| formula | space group | case | theory | result |
|---|---|---|---|---|
| LaIrAu | P6̄m2 | - | r2SCAN | ρ_0λ within the basal plane 12.75 10⁻¹⁶ Ω m²; c-axis resistivity–mean free path product 25.86 10⁻¹⁶ Ω m² |
| V3Ge | P4/mmm | - | r2SCAN | ρ_0λ within the basal plane 9.498 10⁻¹⁶ Ω m²; c-axis resistivity–mean free path product 8.060 10⁻¹⁶ Ω m² |
| ScZnIn2 | P4/mmm | - | r2SCAN | ρ_0λ within the basal plane 15.53 10⁻¹⁶ Ω m²; c-axis resistivity–mean free path product 14.87 10⁻¹⁶ Ω m² |
| ZnVGe | P4/nmm | - | PBEsol | ρ_0λ within the basal plane 11.52 10⁻¹⁶ Ω m²; c-axis resistivity–mean free path product 28.93 10⁻¹⁶ Ω m²; Poisson's ratio from the Hill-averaged bulk and shear moduli 0.326 |
| InNi₂Ga | P4/mmm | - | r2SCAN | ρ_0λ within the basal plane 7.613 10⁻¹⁶ Ω m²; c-axis resistivity–mean free path product 10.78 10⁻¹⁶ Ω m² |
| LaOs₂Al₂B | P4/mmm | - | PBEsol | ρ_0λ within the basal plane 26.10 10⁻¹⁶ Ω m²; c-axis resistivity–mean free path product 26.51 10⁻¹⁶ Ω m²; Poisson's ratio from the Hill-averaged bulk and shear moduli 0.224; longitudinal sound velocity v_l (polycrystalline) 5.592 km s⁻¹; polycrystalline transverse sound velocity 3.336 km s⁻¹; Debye temperature from elastic constants 431.5 K |
| TaAu | P4/mmm | on the lattice of TaPt | r2SCAN | ρ_0λ within the basal plane 5.830 10⁻¹⁶ Ω m²; c-axis resistivity–mean free path product 13.03 10⁻¹⁶ Ω m² |
| ZrVAl₂ | P4/mmm | on the lattice of TiVAl2 | PBEsol | ρ_0λ within the basal plane 11.28 10⁻¹⁶ Ω m²; c-axis resistivity–mean free path product 9.810 10⁻¹⁶ Ω m² |
| fcc platinum | - | +3% uniaxial strain along [111] | SCAN+rVV10 | ρ_0λ within the basal plane 3.415 10⁻¹⁶ Ω m²; c-axis resistivity–mean free path product 4.098 10⁻¹⁶ Ω m²; E_strained − E_unstrained 4.382 meV per atom; uniaxial tensile stress (negative in compression) 3.959 GPa |
| SrIr3B2 | P6/mmm | - | PBEsol | ρ_0λ within the basal plane 22.30 10⁻¹⁶ Ω m²; c-axis resistivity–mean free path product 21.73 10⁻¹⁶ Ω m²; Poisson's ratio from the Hill-averaged bulk and shear moduli 0.258; longitudinal sound velocity v_l (polycrystalline) 5.466 km s⁻¹; polycrystalline transverse sound velocity 3.123 km s⁻¹; Debye temperature from elastic constants 434.0 K |
| PtNiSi₂ | P4mm | - | PBEsol | ρ_0λ within the basal plane 19.67 10⁻¹⁶ Ω m²; c-axis resistivity–mean free path product 13.11 10⁻¹⁶ Ω m² |
| YRu₂Sb₂ | I4/mmm | - | PBEsol | ρ_0λ within the basal plane 25.07 10⁻¹⁶ Ω m²; c-axis resistivity–mean free path product 12.42 10⁻¹⁶ Ω m²; Poisson's ratio from the Hill-averaged bulk and shear moduli 0.355; longitudinal sound velocity v_l (polycrystalline) 4.660 km s⁻¹; polycrystalline transverse sound velocity 2.211 km s⁻¹; Debye temperature from elastic constants 270.3 K |